Q: What does MACE-MPA-0 (machine-learned potential) give for WMnFeGa [F-43m, #216]?
A: The bulk modulus is 213 GPa.

Task: estimate the DFT (PBEsol) result for Hf3Fe2Ni [I4/mmm, #139].
Answer: volume 15.1 Å³ per atom

Q: What does hybrid DFT (HSE06) give for chalcopyrite AgGaS2 (biaxially strained by +1.6% in the (110) plane, cell otherwise fixed)?
A: The mean distance to the nearest neighbour is 2.377 Å, the shortest distance from S to its first shell of neighbours is 2.305 Å and the longest distance from S to its first shell of neighbours is 2.610 Å.

Task: estimate the DFT (PBEsol) result for PbMgS2 [Pmmn].
Answer: mean electron mass 0.50 electron masses